Relaxed structures from a DFT study of the reaction Si2Cl6* → SiCl2SiCl3* + Cl* on Si-terminated Mo3Si(110) precovered with 14.8 F per nm²

They can include metastable forms and reference structures, such as a clean host or a free molecule. Learned potentials proposed many of the starting structures, and made any amorphous part.

A slab (F20Mo48Si24), relaxed in rev-vdW-DF2 with the first 32 atoms held:
92
Lattice="11.9807 0 0 -3.9936 11.2955 0 0 0 27.5" pbc="T T F"
Si 5.99 0 6
Si 9.984 1.412 6
Si 1.997 2.824 6
Si 5.99 4.236 6
Si -1.997 5.648 6
Si 1.997 7.06 6
Si 5.99 8.472 6
Si -1.997 9.884 6
Mo 0.499 0.706 6.865
Mo 3.494 0.706 6.865
Mo -0.499 3.53 6.865
Mo 8.486 3.53 6.865
Mo 4.493 6.354 6.865
Mo 7.488 6.354 6.865
Mo 0.499 9.178 6.865
Mo 3.494 9.178 6.865
Mo 7.987 0.706 7.729
Mo 5.99 2.118 7.729
Mo 3.994 3.53 7.729
Mo 1.997 4.942 7.729
Mo 0 6.354 7.729
Mo -1.997 7.766 7.729
Mo 7.987 9.178 7.729
Mo 5.99 10.589 7.729
Mo 1.498 2.118 8.594
Mo 10.483 2.118 8.594
Mo 6.489 4.942 8.594
Mo 9.485 4.942 8.594
Mo 2.496 7.766 8.594
Mo 5.491 7.766 8.594
Mo -1.498 10.589 8.594
Mo 1.498 10.589 8.594
Si 4.002 1.435 9.412
Si 7.993 2.794 9.433
Si -0.001 4.249 9.425
Si 4.007 5.645 9.421
Si 7.975 7.051 9.449
Si -0.016 8.428 9.388
Si 3.978 9.891 9.42
Si 7.959 11.29 9.421
Mo -2.548 9.126 10.276
Mo 9.384 0.625 10.417
Mo 6.506 0.771 10.406
Mo 5.444 3.499 10.384
Mo 2.521 3.586 10.379
Mo 1.449 6.261 10.375
Mo -1.491 6.417 10.421
Mo 6.542 9.226 10.413
Mo -0.027 2.142 11.048
Mo 3.968 7.77 11.002
Mo -0.043 10.584 11.03
Mo 1.989 0.762 11.115
Mo 9.99 3.585 11.149
Mo 7.92 4.915 11.093
Mo 1.929 9.119 11.12
Mo 6.028 6.405 11.246
Mo 3.55 5.089 11.947
Mo 4.448 1.914 11.994
Mo 7.53 2.353 12.012
Mo 0.508 4.78 12.032
Mo 8.511 7.715 12.03
Mo -0.456 8.019 11.994
Mo 4.31 10.343 11.981
Mo 7.651 10.735 11.991
Si -2.024 9.909 12.648
Si 10.013 1.49 12.703
Si 1.675 11.024 12.923
F 3.533 7.263 13.135
Si 6.079 4.653 13.162
Si 1.918 1.86 13.385
Si 9.788 4.809 13.381
Si 1.792 7.679 13.501
Si 5.941 7.705 13.505
F 6.151 2.941 13.643
F 1.392 3.405 13.746
F 9.311 6.384 13.725
F 5.296 9.282 13.655
F 10.763 0.44 13.847
F 8.739 1.752 13.816
F 1.719 6 13.767
F 3.202 11.028 13.755
F 4.479 4.661 13.865
F -0.618 5.07 13.921
F 3.485 2.101 14
F 0.074 7.723 14.013
F 7.474 8.151 14.019
F 0.865 10.811 14.318
F 6.867 5.112 14.487
F 1.31 1.085 14.649
F 9.274 4.082 14.706
F 5.369 7.185 14.902
F 2.264 8.349 14.871
